DFT results

When monoclinic VWRh₄ (P2/m) is calculated with HISS+SOC (remark: doubtful: it includes the strain energy of another functional's geometry), the mixing energy relative to WRh₂ and VRh₂ in the I4/mmm structure is -23.85 meV/atom.